DFT results

coesite (silica), S_i
functional: the study of a defect (r2SCAN, against HSE06's band edges)
ΔE_f of the defect at midgap under optimal growth conditions for its formation: 4.51 eV
interstitial E_f at E_F = E_g/2 (elemental chemical potential): 4.51 eV

Ca6Pt2N in C2/m
functional: r²SCAN
shear modulus: 21 GPa
Young's modulus: 55 GPa

IKO6Pb in P312
functional: an optimally tuned hybrid with spin-orbit coupling
calculated VBM–CBM gap: 4.04 eV

InMg16O24Sr7 in Fmm2
functional: PBE0
remark: the magnetic order is undecided
net magnetization: 0.02 μB/atom

AlRh5Ti2 in Pbam, (031) slab
functional: r²SCAN
surface formation energy: 2.50 J m-2

Zr2GaC in P63/mmc, dilute Br solute
functional: r²SCAN
heat of solution of bromine on the carbon sublattice: 1.29 eV
solution energy of Br on the C site at saturation: 3.59 eV
misfit volume of substitutional bromine on the carbon sublattice: 11.7 Å^3

alpha-neodymium(III) sulfide
functional: HSE06+D3
E_f: -2.44 eV atom⁻¹
experiment: formation enthalpy = -1191 kJ/mol (orthorhombic, 298 K)

HfZr2Si2 in P4/mbm
functional: r²SCAN
shear modulus: 100 GPa
Young's modulus: 243 GPa

Ag2BeSe4Sn in I-4
functional: DD-r2SCANH with spin-orbit coupling
calculated VBM–CBM gap: 1.48 eV

ScAlO3 perovskite in Pnma
functional: derived from HSE06, and from the study of self-trapping (r2SCAN, with the carrier's self-interaction removed), with any spin-orbit correction
calculated separation of the self-trapped hole level from the CBM (any SOC correction included in the gap): 4.80 eV

AuLaSb2 in P4/nmm, (111) slab
functional: r2SCAN+rVV10
surface formation energy: 0.92 J m-2

PbS in Cmcm, scheme: MBD-FI, parts: layers
functional: HSE06+MBD-FI (on r2SCAN+rVV10's structures)
HSE06+MBD-FI exfoliation energy: 22.0 meV/Å²

Y2CuSb4 in P-4m2, (112) surface
functional: r2SCAN+rVV10
work function Φ: 4.39 eV

ordered Zr0.5Ti0.5 in Pmma
functional: r²SCAN
volumetric mass density: 5.62 g cm⁻³
decomposition energy (negative if stable): 47 meV/atom
N(E_F): 0.83 per eV per atom

Bi12MnO28Ta3 in P1
functional: r²SCAN
E_f: -1.77 eV atom⁻¹

BaF8PbSr2 in R-3m
functional: HSE
calculated VBM–CBM gap: 6.26 eV